Calculated properties

Crystal	Case	Functional	Remark	Mean O 1s binding energy shift in the initial-state approximation, relative to the same atoms without the defect [eV]
a-In–Ga–Zn–O with cation ratio In:Ga:Zn = 3:2:1	12 O atoms (those within 4 Å of the defect) at an O vacancy (charge +2; the missing O was bonded to 1 In and 2 Ga; nearest metals In at 2.3 Å, Ga at 2.3 Å, Ga at 2.4 Å, In at 2.9 Å and In at 3.4 Å)	DFT (r2SCAN)	not checked against measurements; a learned potential made the glass; includes a lasting rearrangement of the glass; without the cell's charged background, about 0.2 eV higher per unit of positive charge	0.27